r²SCAN+rVV10 gives a free-standing (101) film of 8 cation layers cut from tetragonal (P42/nmc) Hf0.5Zr0.5O2 (indexed on a 3.6 × 3.6 × 5.2 Å cell, Hf and Zr in alternate planes, with 4 H2O taken up on each face per 45 Å² cell) (remark: the same calculation in HSE06 missed its lab check; sensitive to the arrangement of H; the k-mesh can miss a band edge) an ionisation energy (from the bulk band edge, mean of both faces) of 5.80 eV. HSE06 on r²SCAN+rVV10 geometries gives a free-standing (010) film of 6 cation layers cut from monoclinic (P21/c) ZrO2 (at -3% biaxial strain, bare) (remark: this method missed its lab check; the k-mesh can miss a band edge) an ionisation energy (from the bulk band edge, mean of both faces) of 9.05 eV. r²SCAN+rVV10 predicts that a free-standing (110) slab of monoclinic (P21/c) HfO₂ with 8 cation layers (adsorbate density 3 HF/38 Å² on each face) (remark: not checked against measurements; sensitive to the arrangement of H; the k-mesh can miss a band edge) has an ionisation energy (mean of both faces) of 8.04 eV, an electron affinity (mean of both faces) of 3.29 eV and a calculated band gap (counting any surface states) of 4.8 eV. r²SCAN+rVV10 predicts that anatase TiO₂ (100) (bulk I41/amd, free-standing slab, 8 cation layers) (uncapped, biaxial strain: +2%) (remark: the same calculation in HSE06 missed its lab check; the k-mesh can miss a band edge) has an ionisation energy (from the bulk band edge, mean of both faces) of 7.46 eV.